DFT results

formula  space group  case  method  remark  result
ordered Hf0.5Zr0.5O2  Pc  La–H defect pair (La_Zr–H_i), ordered phase of the alloy, minimum-energy defect configuration at each q  DD-r2SCAN  not checked against measurements  lowest principal value of the elastic dipole (positive if it expands the crystal) (charge 0) 17.7 eV; middle principal value of the elastic dipole (positive if it expands the crystal) (charge 0) 20.4 eV; highest principal value of the elastic dipole (positive if it expands the crystal) (charge 0) 23.0 eV
Hf(CH3O)(MeCp)2(NH2) adsorbed on Hf/N-terminated HfN(100)  -  -  rev-vdW-DF2  -  shortest bond from adsorbate Hf to surface N 2.24 Å; shortest bond from adsorbate Hf to surface Hf 3.19 Å; shortest bond from adsorbate C to surface Hf 2.65 Å; shortest bond from adsorbate O to surface Hf 2.17 Å; shortest bond from adsorbate N to surface Hf 2.24 Å; longest C-C bond length within the adsorbate 1.50 Å
hexagonal Co  P63/mmc  B interstitial at the 1/3⟨11-20⟩{1-100} edge dislocation, b = 1/3⟨11-20⟩, ξ ∥ [0001], gliding on (1-100), periodic images of the defect 8.2 Å apart along the line  RPBE  -  distance from B to its nearest atom (at the core) 1.94 Å; Löwdin charge of B (at the core) -1.19 e; Hirshfeld moment of B (at the core) 0.10 μB; distance of its best site from the core's centre 1.0 Å; excess Voronoi volume of its best site in the clean core 5.0 %
orthorhombic HfO2  Pca21  C–Si defect pair (C_O–Si_Hf), charge +4, at a 4-fold site of O, C1 symmetry, local vibrational mode: the highest of 5, mainly a stretch of O-C  r2SCAN meta-GGA  its lab check passed, but had no case like this  harmonic wavenumber 1438 cm-1; harmonic wavenumber (¹³C in place of ¹²C at the defect's C) 1402 cm-1; harmonic wavenumber (³⁰Si in place of ²⁸Si at the defect's Si) 1437 cm-1; harmonic wavenumber (¹⁸O in place of ¹⁶O at an O 1.28 Å from the defect's C) 1416 cm-1
amorphous In-Ga-Zn-O (In:Ga:Zn = 4:1:1)  -  O atom (bonded to 2 In and 1 Ga; 3.51 Å from the defect) at interstitial H (charge -1; as a hydroxyl; nearest metals Zn at 2.4 Å, In at 2.6 Å, In at 2.7 Å, In at 3.0 Å and In at 3.3 Å)  r2SCAN meta-GGA  such values missed their lab check; a learned potential made the glass; metals trap two of the electrons, and in HSE06 such forms are almost never as stable as charge +1; includes a lasting rearrangement of the glass  quadrupole coupling C_Q of ¹⁷O 4.84 MHz; field-gradient asymmetry η 0.58
the reaction N2H4* → 2 NH2* on Rh(111) precovered with 1.9 (Cp) per nm²  -  1.57 nm² cell  optB88-vdW//rev-vdW-DF2  the same calculation in rev-vdW-DF2 missed its lab check on clean surfaces' barriers  activation barrier from the adsorbed reactant 0.40 eV; reverse activation barrier from the separately adsorbed products 1.71 eV
Cl–H bond scission in adsorbed HCl on Ru(0001) with a Cl precoverage of 6.9 × 10^14 cm⁻²  -  in-plane cell area 1.02 nm²  r2SCAN+rVV10//rev-vdW-DF2  the same calculation in rev-vdW-DF2 missed its lab check on clean surfaces' barriers; the saddle is mainly another motion than the bond's breaking  reverse activation barrier from the separately adsorbed products 1.08 eV
hydroxylated cubic bixbyite Y2O3(111) (3.1 bridging OH/nm²)  -  surface Y atom (bonded to 6 O, and to S of the adsorbate; 1.5 Å below the adsorbate-free surface's top heavy atom) beside reacted EtSH (split into C2H5S (on Y) and H (on O)), 0.52 nm⁻² coverage  r2SCAN ΔSCF on r2SCAN+rVV10 geometries  its lab check passed, but had no case like this; other products may be lower; less sure for a transition metal in a compound  core-level Y 3d5/2 binding-energy shift (relative to the substrate's own line) 0.63 eV; initial-state part of the Y 3d5/2 shift (relative to the substrate's own line) 0.71 eV; final-state (screening) part of the Y 3d5/2 shift (relative to the substrate's own line) -0.08 eV